{"compound": "Ag8CuBi3", "space_group": "P3m1", "method": "HSE06 hybrid DFT", "theoretical electronic band gap [eV]": 0.00}
{"compound": "Ba2PdS", "space_group": "R-3m", "system": "on the lattice of Ba2PdSe", "method": "MACE-MPA-0 (machine-learned potential)", "Hill-averaged shear modulus GH [GPa]": 15.09, "E_VRH [GPa]": 38.16, "C11 [GPa]": 48.56, "C12 [GPa]": 17.18, "C13 [GPa]": 16.77, "C33 [GPa]": 44.37}
{"compound": "HgPbS2", "space_group": "P-4m2", "method": "HSE06 hybrid DFT", "theoretical minimum direct energy gap [eV]": 1.645}
{"compound": "Ga2Al2BAs5", "space_group": "Cm", "system": "Cm order with 53% unlike pairs", "method": "DFT (PBEsol)", "remark": "doubtful: it relaxed to a cell whose proportions differ from the given one's by over 8%", "energy difference ΔE with respect to the Cm arrangement having 58% dissimilar-atom pairs [meV per atom]": 0.067}
{"compound": "C8H7ClO2Ru", "space_group": "P-1", "method": "DFT-LDA", "theoretical minimum direct energy gap [eV]": 2.633}
{"compound": "BaMgGa4", "space_group": "P6/mmm", "method": "vdW-DF-cx", "density of electronic states g(E) within roughly 0.2 eV on either side of the Fermi level [states/eV per atom]": 0.479}
{"compound": "C15 ScNi2", "system": "+2% uniaxial strain along [001]", "method": "r2SCAN+rVV10", "density of electronic states g(E) within roughly 0.2 eV on either side of the Fermi level [states/eV per atom]": 0.686, "E(ε) − E(0) [meV per atom]": 2.301, "axial stress under uniaxial loading (tensile positive) [GPa]": 2.810}
{"compound": "Mg4Ag3", "space_group": "I4/mmm", "method": "OFR2", "density of electronic states g(E) within roughly 0.2 eV on either side of the Fermi level [states/eV per atom]": 0.276}
{"compound": "MnFe2PtPd2", "space_group": "C2/m", "method": "PBEsol+DMFT", "largest paramagnetic-state d-shell local moment at long times [μB]": 3.883, "largest unscreened (instantaneous) d-shell local moment [μB]": 3.989}
{"compound": "C6H3F3", "space_group": "C2/c", "system": "at 1.5 GPa", "method": "r2SCAN+D3(BJ)", "remark": "doubtful", "directionally averaged hole effective mass (harmonic mean) [m_0]": 3.699}
{"compound": "GaBP2", "space_group": "P-4m2", "system": "on the lattice of GaBAs2", "method": "DFT (PBEsol)", "C33 [GPa]": 153.0, "C44 [GPa]": 74.41, "Poisson's ratio (Hill)": 0.096, "longitudinal sound speed in the polycrystalline material [km s⁻¹]": 6.734, "transverse wave speed cT in a polycrystalline solid [km s⁻¹]": 4.502, "Debye temperature (elastic) [K]": 560.6}
{"compound": "Pd3Co4Ni", "space_group": "Pm", "method": "DFT (PBEsol)", "remark": "doubtful", "density of electronic states g(E) within roughly 0.2 eV on either side of the Fermi level [states/eV per atom]": 1.043}